Within r²SCAN+rVV10, Br-substituted a-HfO2, 3.3 of the initial 6.7 OH per nm² exchanged for Br (surface area of 1.20 nm² per cell) (remark: a rebuilt layer, which a real surface needn't reach; from a provisional projection; one patch of a glass that a learned potential made) is found to have an average Br–Hf ICOHP of added Br bonded to 1 Hf of -3.57 eV and an ICOBI-derived mean bond order of Br–Hf bonds formed by added Br having 1 Hf in the first coordination shell of 0.64.